compound  case  theory  remark  total electron impact ionisation cross-section at 8 eV [Å²]  total electron impact ionisation cross-section at 10 eV [Å²]  total electron impact ionisation cross-section at 12 eV [Å²]  total electron impact ionisation cross-section at 15 eV [Å²]  total electron impact ionisation cross-section at 20 eV [Å²]  total electron impact ionisation cross-section at 30 eV [Å²]
gaseous La(NEtMe)2(OH)  name: bis(ethylmethylamido)(hydroxo)lanthanum  binary-encounter-Bethe (BEB) theory on G0W0 levels//ωB97X-D3(BJ)  not checked against measurements  0.260  1.30  2.90  6.41  13.4  23.2
gaseous Ru(acac)2(cod)  name: bis(acetylacetonato)(1,5-cyclooctadiene)ruthenium  binary-encounter-Bethe (BEB) theory on Hartree-Fock orbitals with an ωB97M-V threshold  not checked against measurements  0.286  1.05  2.79  6.89  17.2  33.7
gaseous Ru(dmbd)(CO)2  name: dicarbonyl(2,3-dimethylbutadiene)ruthenium  binary-encounter-Bethe (BEB) theory on G0W0 levels//ωB97X-D3(BJ)  not checked against measurements  0.00906  0.912  2.35  4.96  11.1  20.0
gaseous Sb(NMe2)  name: (dimethylamido)antimony  binary-encounter-Bethe (BEB) theory on G0W0 levels//ωB97X-D3(BJ)  not checked against measurements; a ground state's spin is unsure  0.183  1.06  2.12  3.76  6.83  10.8
gaseous WI2  name: tungsten diiodide  binary-encounter-Bethe (BEB) theory on G0W0 levels//ωB97X-D3(BJ)  not checked against measurements  0.0302  0.538  2.61  6.20  10.5  15.2
gaseous Hf(NHMe)(NMe2)3  name: tris(dimethylamido)(methylamido)hafnium  binary-encounter-Bethe (BEB) theory on G0W0 levels//ωB97X-D3(BJ)  not checked against measurements  0.0496  1.37  3.13  6.85  15.2  26.8
gaseous Y(MeCp)2  name: bis(methylcyclopentadienyl)yttrium  binary-encounter-Bethe (BEB) theory on G0W0 levels//ωB97X-D3(BJ)  not checked against measurements  1.86  3.82  5.91  9.96  17.4  27.6
gaseous Ti(NH2)3  name: triamidotitanium  binary-encounter-Bethe (BEB) theory on G0W0 levels//ωB97X-D3(BJ)  not checked against measurements  0.105  0.455  1.38  3.01  5.81  9.51